{"compound": "hcp Zr bicrystal boundary of symmetric tilt type, GB plane (22-41), tilt axis [1-100]", "method": "DFT (r2SCAN)", "remark": "may depend on the cell's size", "nearest-neighbor Zr-Zr distance (shortest) [angstrom]": 2.68}